Simulation summary

Formula & Symmetry & Functional & Result \\
\hline
InGaTeO6 & P-31c & r²SCAN & electron mass (in the ab plane) 0.25 m_e; electron mass (along c) 0.27 m_e \\
K2UHfN4 & P2/m & r²SCAN & electron mass (along b) 1.4 m_e; electron mass (at 19° from [10−1]) 4.1 m_e; electron mass (at 10° from [101]) 11 m_e \\
Ag2TiF6 & P-31m & r²SCAN & electron mass (in the ab plane) 8.9 m_e; electron mass (along c) 11 m_e \\
RbCuInBr6 & P1 & r²SCAN+rVV10 & electron mass (along b) 7.3 m_e \\
Y2Hf2O5Se2 & I4/mmm & r²SCAN & electron mass (in the ab plane) 0.49 m_e; electron mass (along c) 48 m_e \\
HgCrSeO6 & C2 & r²SCAN & electron mass (at 10° from [101]) 2.6 m_e; electron mass (along b) 5.3 m_e; electron mass (at 9° from [10−1]) 15 m_e \\
Mg2Al3TiS8 & R-3m & r²SCAN & electron mass (in the ab plane) 2.7 m_e; electron mass (along c) 0.88 m_e \\
Rb3Ac2USe6 & C2/m & r²SCAN+rVV10 & electron mass (along b) 0.47 m_e; electron mass (at 8° from a) 0.50 m_e; electron mass (at 8° from the normal to the ab plane) 0.65 m_e \\
C4H6ClN3Zn & P21/c & r²SCAN+rVV10 & electron mass (at 5° from [101]) 2.4 m_e; electron mass (along b) 4.4 m_e; electron mass (at 21° from [10−1]) 11 m_e \\
Y3Ag3HfTe8 & R-3m & r²SCAN+rVV10 & electron mass (in the ab plane) 0.71 m_e; electron mass (along c) 0.41 m_e \\
TlNiAsO4 & R-3 & r²SCAN+U & electron mass (in the ab plane) 0.85 m_e; electron mass (along c) 3.7 m_e \\
BaLa2VO5 & Immm & r²SCAN+U & electron mass (along c) 0.78 m_e; electron mass (along b) 1.1 m_e; electron mass (along a) 2.5 m_e \\
ReTe2 (rhenium ditelluride) & P-1 & r²SCAN+rVV10 & electron mass (at 8° from [110]) 0.63 m_e; electron mass (at 9° from [1−10]) 1.3 m_e; electron mass (at 12° from the normal to the ab plane) 2.1 m_e \\
Ba2H3Cl & P-3m1 & r²SCAN & electron mass (in the ab plane) 0.71 m_e; electron mass (along c) 0.41 m_e \\
C15H13N3O5 & P-1 & r²SCAN+rVV10 & electron mass (at 4° from a) 7.3 m_e; electron mass (at 16° from [01−1]) 22 m_e \\
NaLiZnS2 & P3m1 & r²SCAN & electron mass (in the ab plane) 0.21 m_e; electron mass (along c) 0.37 m_e \\
K3ErY2Se6 & C2/m & r²SCAN+rVV10 & electron mass (along a) 0.47 m_e; electron mass (along b) 0.47 m_e; electron mass (normal to the ab plane) 0.73 m_e \\
Mg2Ga2Se4S & P-3m1 & r²SCAN+rVV10 & electron mass (in the ab plane) 0.15 m_e; electron mass (along c) 0.29 m_e \\
Na2SO4·8H2O & P-1 & r²SCAN+rVV10 & electron mass (at 13° from [10−1]) 0.51 m_e; electron mass (at 23° from [01−1]) 0.53 m_e; electron mass (at 17° from [111]) 0.54 m_e \\
Rb2HgCdBr6 & C2/m & r²SCAN+rVV10 & electron mass (at 11° from the normal to the bc plane) 0.36 m_e; electron mass (along b) 0.37 m_e; electron mass (at 11° from c) 0.39 m_e \\
GaH2P3O10·2H2O & P2/c & r²SCAN+rVV10 & electron mass (along b) 0.50 m_e; electron mass (at 10° from c) 0.51 m_e; electron mass (at 10° from the normal to the bc plane) 0.53 m_e \\
K2PdCl4F2 & I4/mmm & r²SCAN & electron mass (in the ab plane) 0.64 m_e; electron mass (along c) 8.8 m_e \\
Li3Co2H9 & P63/mmc & r²SCAN & electron mass (in the ab plane) 2.6 m_e; electron mass (along c) 0.85 m_e \\
Li2TlSbCl6 & R-3 & r²SCAN+rVV10 & electron mass (in the ab plane) 1.0 m_e; electron mass (along c) 0.98 m_e \\